Relaxed structures from a DFT study of AlEt3 adsorbed on Si(111), with one Cl on each top Si atom

They can include metastable forms and reference structures, such as a clean host or a free molecule. Learned potentials proposed many of the starting structures, and made any amorphous part.

A slab (AlC6Cl9H24Si54), relaxed in r2SCAN+rVV10 with the first 27 atoms held:
94
Lattice="11.531 0 0 -5.7655 9.9862 0 0 0 32" pbc="T T F"
H 1.921 1.11 5
H 5.765 1.11 5
H 9.609 1.11 5
H 0 4.439 5
H 3.843 4.439 5
H 7.687 4.439 5
H -1.922 7.767 5
H 1.921 7.767 5
H 5.765 7.767 5
Si 1.922 1.11 6.495
Si 5.766 1.11 6.495
Si 9.609 1.11 6.495
Si 0 4.438 6.495
Si 3.844 4.438 6.495
Si 7.687 4.438 6.495
Si -1.922 7.767 6.495
Si 1.922 7.767 6.495
Si 5.766 7.767 6.495
Si 0 0 7.28
Si 3.844 0 7.28
Si 7.687 0 7.28
Si -1.922 3.329 7.28
Si 1.922 3.329 7.28
Si 5.766 3.329 7.28
Si -3.844 6.657 7.28
Si 0 6.657 7.28
Si 3.844 6.657 7.28
Si 0 -0.001 9.629
Si 7.687 0 9.629
Si -1.921 3.328 9.629
Si 1.921 3.328 9.628
Si 5.767 3.328 9.628
Si -3.843 6.658 9.628
Si -0.001 6.657 9.628
Si 3.844 6.658 9.628
Si -1.921 9.985 9.628
Si 0 2.217 10.416
Si 3.845 2.218 10.412
Si 7.689 2.219 10.416
Si -1.922 5.547 10.415
Si 1.922 5.547 10.413
Si 5.766 5.547 10.413
Si -3.842 8.877 10.415
Si 0.001 8.875 10.415
Si 3.844 8.877 10.417
Si -0.001 2.217 12.772
Si 3.845 2.213 12.767
Si 7.689 2.218 12.772
Si -1.923 5.548 12.771
Si 1.918 5.549 12.767
Si 5.77 5.55 12.767
Si -3.841 8.877 12.77
Si 0 8.873 12.77
Si 3.844 8.877 12.772
Si 1.923 1.109 13.542
Si 5.768 1.106 13.538
Si 9.61 1.108 13.549
Si -0.002 4.437 13.539
Si 3.845 4.437 13.52
Si 7.688 4.436 13.543
Si -1.921 7.766 13.544
Si 1.923 7.765 13.543
Si 5.768 7.768 13.539
Cl 1.933 1.111 15.605
Cl 5.768 1.107 15.597
Cl 9.611 1.108 15.61
Cl 0.001 4.436 15.598
Cl 3.845 4.438 15.595
Cl 7.68 4.442 15.605
Cl -1.92 7.765 15.605
Cl 1.922 7.755 15.605
Cl 5.768 7.766 15.598
H 4.056 2.045 17.9
H 1.185 2.902 17.943
H 1.682 5.416 17.906
H 5.782 5.781 17.897
H 3.85 7.462 17.941
H 6.48 2.878 17.957
H 6.309 1.328 18.772
C 6.003 2.379 18.804
C 4.479 2.554 18.777
C 0.996 3.557 18.798
H -0.067 3.819 18.772
Al 3.84 4.412 18.759
C 1.911 4.788 18.779
C 5.128 5.896 18.773
C 4.516 7.302 18.793
H 5.271 8.094 18.763
H 4.026 2.031 19.63
H 1.686 5.436 19.637
H 5.806 5.769 19.628
H 6.439 2.813 19.707
H 1.155 2.953 19.694
H 3.916 7.465 19.692

A slab (AlC6Cl9H24Si54), relaxed in r2SCAN+rVV10 with the first 27 atoms held:
94
Lattice="11.531 0 0 -5.7655 9.9862 0 0 0 32" pbc="T T F"
H 1.921 1.11 5
H 5.765 1.11 5
H 9.609 1.11 5
H 0 4.439 5
H 3.843 4.439 5
H 7.687 4.439 5
H -1.922 7.767 5
H 1.921 7.767 5
H 5.765 7.767 5
Si 1.922 1.11 6.495
Si 5.766 1.11 6.495
Si 9.609 1.11 6.495
Si 0 4.438 6.495
Si 3.844 4.438 6.495
Si 7.687 4.438 6.495
Si -1.922 7.767 6.495
Si 1.922 7.767 6.495
Si 5.766 7.767 6.495
Si 0 0 7.28
Si 3.844 0 7.28
Si 7.687 0 7.28
Si -1.922 3.329 7.28
Si 1.922 3.329 7.28
Si 5.766 3.329 7.28
Si -3.844 6.657 7.28
Si 0 6.657 7.28
Si 3.844 6.657 7.28
Si 0.001 0.001 9.629
Si 3.842 -0.001 9.628
Si 7.686 0 9.628
Si -1.921 3.328 9.63
Si 1.922 3.328 9.629
Si 5.766 3.325 9.629
Si -3.841 6.657 9.629
Si 0 6.658 9.628
Si 3.844 6.657 9.628
Si 0.001 2.219 10.419
Si 3.844 2.217 10.416
Si 7.689 2.218 10.418
Si -1.919 5.547 10.417
Si 1.922 5.548 10.413
Si 5.768 5.545 10.409
Si -3.844 8.876 10.417
Si -0.001 8.877 10.416
Si 3.844 8.877 10.412
Si 0.001 2.219 12.775
Si 3.842 2.215 12.772
Si 7.689 2.216 12.775
Si -1.918 5.547 12.773
Si 1.921 5.548 12.767
Si 5.771 5.541 12.761
Si -3.844 8.876 12.774
Si -0.005 8.878 12.771
Si 3.842 8.878 12.765
Si 5.767 1.11 13.547
Si 9.613 1.108 13.547
Si 0.004 4.438 13.549
Si 3.846 4.437 13.527
Si 7.692 4.436 13.542
Si -1.923 7.764 13.547
Si 1.92 7.768 13.531
Si 5.761 7.759 13.524
Si 1.921 1.108 13.551
Cl 1.917 1.107 15.613
Cl 5.767 1.114 15.608
Cl 9.624 1.097 15.609
Cl 0.02 4.443 15.611
Cl 3.85 4.438 15.591
Cl 7.695 4.447 15.602
Cl -1.928 7.763 15.608
Cl 1.915 7.778 15.595
Cl 5.753 7.751 15.591
H 2.099 5.771 17.679
H 3.676 8.916 17.697
H 7.452 6.888 17.758
H 5.895 4.865 17.88
H -5.329 9.228 17.987
H 3.373 3.629 18.31
Al 4.291 6.654 18.61
C 4.195 8.621 18.619
H 11.051 0.537 18.743
C 2.596 5.65 18.65
C 5.951 5.602 18.694
H 8.147 5.596 18.726
C 7.313 6.304 18.671
C 5.478 9.446 18.775
H 1.731 3.647 18.939
C 2.699 4.157 18.99
H 1.917 6.146 19.358
H 3.485 8.89 19.414
H 7.424 6.997 19.507
H 5.868 4.985 19.601
H 5.977 9.238 19.725
H 3.091 4 19.997

A slab (AlC6Cl9H24Si54), relaxed in r2SCAN+rVV10 with the first 27 atoms held:
94
Lattice="11.531 0 0 -5.7655 9.9862 0 0 0 32" pbc="T T F"
H 1.921 1.11 5
H 5.765 1.11 5
H 9.609 1.11 5
H 0 4.439 5
H 3.843 4.439 5
H 7.687 4.439 5
H -1.922 7.767 5
H 1.921 7.767 5
H 5.765 7.767 5
Si 1.922 1.11 6.495
Si 5.766 1.11 6.495
Si 9.609 1.11 6.495
Si 0 4.438 6.495
Si 3.844 4.438 6.495
Si 7.687 4.438 6.495
Si -1.922 7.767 6.495
Si 1.922 7.767 6.495
Si 5.766 7.767 6.495
Si 0 0 7.28
Si 3.844 0 7.28
Si 7.687 0 7.28
Si -1.922 3.329 7.28
Si 1.922 3.329 7.28
Si 5.766 3.329 7.28
Si -3.844 6.657 7.28
Si 0 6.657 7.28
Si 3.844 6.657 7.28
Si 0.001 0 9.629
Si 7.688 -0.001 9.628
Si -1.921 3.329 9.629
Si 1.922 3.328 9.628
Si 5.767 3.328 9.629
Si -3.842 6.657 9.629
Si 0 6.658 9.628
Si 3.844 6.658 9.628
Si -1.922 9.985 9.629
Si 0 2.219 10.415
Si 3.845 2.218 10.413
Si 7.689 2.218 10.414
Si -1.919 5.548 10.417
Si 1.923 5.548 10.414
Si 5.767 5.548 10.414
Si -3.843 8.875 10.417
Si 0 8.877 10.416
Si 3.846 8.877 10.414
Si 0 2.22 12.77
Si 3.844 2.213 12.769
Si 7.69 2.217 12.768
Si -1.918 5.549 12.773
Si 5.772 5.549 12.769
Si 1.92 5.551 12.769
Si -3.842 8.875 12.773
Si -0.001 8.877 12.772
Si 3.846 8.878 12.768
Si 1.92 1.108 13.541
Si 5.769 1.11 13.542
Si 9.611 1.109 13.544
Si 0.003 4.437 13.545
Si 3.846 4.437 13.52
Si 7.693 4.435 13.538
Si -1.92 7.767 13.55
Si 1.924 7.771 13.537
Si 5.766 7.767 13.543
Cl 1.924 1.109 15.6
Cl 5.771 1.117 15.604
Cl 9.613 1.108 15.604
Cl 0.012 4.435 15.608
Cl 3.839 4.43 15.596
Cl 7.693 4.437 15.596
Cl -1.919 7.766 15.61
Cl 1.925 7.767 15.596
Cl 5.759 7.76 15.605
H 3.87 1.451 17.917
H 1.946 3.139 17.916
H 6.059 3.479 17.913
H 6.574 5.993 17.943
H 3.687 6.858 17.883
H 1.267 6.012 17.954
H 2.463 0.82 18.765
C 3.222 1.61 18.783
C 2.615 3.018 18.78
C 5.835 4.113 18.782
Al 3.908 4.497 18.759
H 7.821 5.065 18.768
C 6.76 5.336 18.797
C 3.269 6.355 18.765
C 1.744 6.522 18.795
H 1.432 7.571 18.753
H 1.952 3.143 19.647
H 6.055 3.467 19.644
H 3.722 6.886 19.613
H 3.839 1.441 19.669
H 6.609 5.942 19.694
H 1.312 6.095 19.703

A slab (AlC6Cl9H24Si54), relaxed in r2SCAN+rVV10 with the first 27 atoms held:
94
Lattice="11.531 0 0 -5.7655 9.9862 0 0 0 32" pbc="T T F"
H 1.921 1.11 5
H 5.765 1.11 5
H 9.609 1.11 5
H 0 4.439 5
H 3.843 4.439 5
H 7.687 4.439 5
H -1.922 7.767 5
H 1.921 7.767 5
H 5.765 7.767 5
Si 1.922 1.11 6.495
Si 5.766 1.11 6.495
Si 9.609 1.11 6.495
Si 0 4.438 6.495
Si 3.844 4.438 6.495
Si 7.687 4.438 6.495
Si -1.922 7.767 6.495
Si 1.922 7.767 6.495
Si 5.766 7.767 6.495
Si 0 0 7.28
Si 3.844 0 7.28
Si 7.687 0 7.28
Si -1.922 3.329 7.28
Si 1.922 3.329 7.28
Si 5.766 3.329 7.28
Si -3.844 6.657 7.28
Si 0 6.657 7.28
Si 3.844 6.657 7.28
Si 3.844 -0.001 9.63
Si -1.922 3.329 9.627
Si 1.924 3.329 9.628
Si 5.764 3.33 9.628
Si -3.844 6.658 9.629
Si 0.002 6.658 9.628
Si 3.845 6.658 9.628
Si -5.765 9.984 9.628
Si 1.921 9.985 9.629
Si 0.002 2.217 10.408
Si 3.845 2.218 10.418
Si 7.686 2.219 10.41
Si -1.921 5.549 10.411
Si 1.924 5.548 10.416
Si 5.766 5.548 10.417
Si -3.842 8.876 10.419
Si 0 8.876 10.418
Si 3.844 8.875 10.416
Si 0.004 2.216 12.76
Si 3.844 2.218 12.775
Si 7.683 2.219 12.763
Si -1.92 5.55 12.764
Si 1.926 5.55 12.772
Si 5.764 5.55 12.774
Si -3.843 8.876 12.777
Si 0 8.875 12.774
Si 3.844 8.874 12.773
Si 1.923 1.109 13.547
Si 5.766 1.107 13.545
Si 9.608 1.113 13.522
Si 0.002 4.435 13.523
Si 3.845 4.436 13.549
Si 7.691 4.438 13.529
Si -1.921 7.765 13.547
Si 1.922 7.767 13.549
Si 5.767 7.768 13.55
Cl 1.912 1.123 15.609
Cl 5.778 1.104 15.606
Cl 9.602 1.121 15.587
Cl 0.007 4.421 15.587
Cl 3.845 4.433 15.61
Cl 7.701 4.445 15.593
Cl -1.922 7.75 15.609
Cl 1.923 7.773 15.61
Cl 5.769 7.768 15.611
H 7.373 2.392 17.713
H -1.625 5.456 17.665
H -0.157 1.434 17.889
H 8.556 0.141 18.031
H 1.247 3.562 17.972
H 7.426 5.382 18.317
C 7.912 2.144 18.638
Al 9.619 3.124 18.619
C -1.958 5.092 18.645
C -0.219 2.129 18.736
H 6.973 0.162 18.795
C 7.966 0.622 18.816
C 1.083 2.932 18.849
H 1.963 2.289 18.947
H -3.293 6.818 18.928
C 8.217 5.725 18.989
H -1.188 5.455 19.339
H 7.292 2.589 19.429
H -0.318 1.465 19.608
H 1.073 3.597 19.716
H 8.428 0.345 19.767
H 7.898 5.467 20.002
